Calculated properties

AuBi2As (R3m) was studied in PET-OMAD-S (machine-learned potential), where its arithmetic mean of the Voigt and Reuss shear moduli equals 15.64 GPa, its Hill-averaged Young's modulus equals 43.48 GPa, its elastic stiffness c11 equals 73.95 GPa, its elastic stiffness c12 equals 51.26 GPa, its elastic stiffness c13 equals 66.48 GPa and its elastic stiffness c33 equals 108.9 GPa. Ag2SiO3 (Pmmn) was studied in DFT-r2SCAN, where its arithmetic mean of the Voigt and Reuss shear moduli equals 28.59 GPa, its Hill-averaged Young's modulus equals 79.12 GPa, its Poisson's ratio (Hill) equals 0.384, its longitudinal sound speed in the polycrystalline material equals 4.905 km/s, its transverse sound velocity vt of the polycrystalline aggregate equals 2.130 km/s and its Debye temperature derived from elastic moduli equals 306.1 K. Cd3HgSeS3 (Amm2) was studied in Stillinger-Weber (force field), where its arithmetic mean of the Voigt and Reuss shear moduli equals 34.39 GPa, its Hill-averaged Young's modulus equals 86.56 GPa, its highest Γ-point phonon frequency of the simulation cell equals 368.9 cm-1, its enthalpy of mixing ΔH_mix from the Amm2 end members Cd3HgS4 and Cd3HgSe4 equals 6.830 meV/atom, its Poisson's ratio (Hill) equals 0.259 and its longitudinal sound speed in the polycrystalline material equals 4.276 km/s. Within MACE-MPA-0 (machine-learned potential), MgBeZn2Te4 (P3m1) is found to have an arithmetic mean of the Voigt and Reuss shear moduli of 19.73 GPa, a Hill-averaged Young's modulus of 51.84 GPa, an elastic stiffness c11 of 73.33 GPa, an elastic stiffness c12 of 35.43 GPa, an elastic stiffness c13 of 26.18 GPa and an elastic stiffness c33 of 96.11 GPa. Within PET-OMat-S (machine-learned potential), ordered LiMg0.5Zn0.5N (R3m) is found to have an arithmetic mean of the Voigt and Reuss shear moduli of 79.49 GPa, a Hill-averaged Young's modulus of 190.6 GPa, an elastic stiffness c11 of 206.8 GPa, an elastic stiffness c12 of 47.18 GPa, an elastic stiffness c13 of 62.91 GPa and an elastic stiffness c33 of 190.7 GPa. vacancy-ordered double perovskite Rb2TiCl6 (Fm-3m) was studied in DFT-HSE06, where its arithmetic mean of the Voigt and Reuss shear moduli equals 6.00 GPa, its Hill-averaged Young's modulus equals 15.33 GPa, its elastic stiffness c11 equals 17.41 GPa, its elastic stiffness c12 equals 8.43 GPa, its elastic stiffness c44 equals 7.29 GPa and its Poisson's ratio (Hill) equals 0.276. InSbO3 (R-3) was studied in MACE-MPA-0+D3(BJ) (machine-learned potential), where its arithmetic mean of the Voigt and Reuss shear moduli equals 19.24 GPa, its Hill-averaged Young's modulus equals 49.32 GPa, its elastic stiffness c11 equals 128.5 GPa, its elastic stiffness c12 equals 48.78 GPa, its elastic stiffness c13 equals 15.49 GPa and its elastic stiffness c33 equals 27.77 GPa. Within PET-OMAD-S (machine-learned potential), CuIrS2 (C2/m) is found to have an arithmetic mean of the Voigt and Reuss shear moduli of 42.05 GPa, a Hill-averaged Young's modulus of 113.3 GPa, a Poisson's ratio (Hill) of 0.348, a longitudinal sound speed in the polycrystalline material of 4.710 km/s, a transverse sound velocity vt of the polycrystalline aggregate of 2.276 km/s and a Debye temperature derived from elastic moduli of 300.0 K. Within MACE-MPA-0 (machine-learned potential), Ag2CuSnTe4 (I-42m) is found to have an arithmetic mean of the Voigt and Reuss shear moduli of 10.37 GPa, a Hill-averaged Young's modulus of 28.53 GPa, an elastic stiffness c11 of 43.97 GPa, an elastic stiffness c12 of 33.25 GPa, an elastic stiffness c13 of 35.73 GPa and an elastic stiffness c33 of 49.53 GPa. Within PET-OMAD-S (machine-learned potential), SrYCuSe3 (Cmcm) is found to have an arithmetic mean of the Voigt and Reuss shear moduli of 17.07 GPa, a Hill-averaged Young's modulus of 45.88 GPa and a Poisson's ratio (Hill) of 0.344. Within DFT-PBEsol, BaAl4O7 (Pmn21) is found to have an arithmetic mean of the Voigt and Reuss shear moduli of 34.96 GPa, a Hill-averaged Young's modulus of 80.13 GPa, a median photon energy hν for optical transitions of 10.72 eV and a Poisson's ratio (Hill) of 0.146. LiOH (Ama2) was studied in DFT-PBEsol, where its arithmetic mean of the Voigt and Reuss shear moduli equals 31.28 GPa, its Hill-averaged Young's modulus equals 78.04 GPa, its Poisson's ratio (Hill) equals 0.247, its longitudinal sound speed in the polycrystalline material equals 7.304 km/s, its transverse sound velocity vt of the polycrystalline aggregate equals 4.232 km/s and its Debye temperature derived from elastic moduli equals 711.6 K.